DFT results

Task: estimate the r²SCAN result for Ti5TaC3 (C2/m).
Answer: shear modulus 124 GPa and tensile modulus 309 GPa

Q: What does GGA-PBEsol give for Mn$_4$FeGa (C2/m)?
A: The shear modulus is 72 GPa and the tensile modulus is 190 GPa.